{"compound": "tetragonal rubidium sodium thallium iodide (RbNa₂Tl₄I₇)", "space_group": "I4/mmm, tetragonal", "method": "HSE06", "volume [Å³ per atom]": 43.3}
{"compound": "monoclinic lithium copper aluminum sulfide (Li₃Cu₂Al₅S₁₀)", "space_group": "P2₁, monoclinic", "method": "r2SCAN", "volume [Å³ per atom]": 19.1}
{"compound": "Ba4CaGe2", "space_group": "C2/c", "method": "PBEsol", "volume [Å³ per atom]": 38.0}
{"compound": "NpHO", "space_group": "R-3m", "method": "r2SCAN", "volume [Å³ per atom]": 14.0}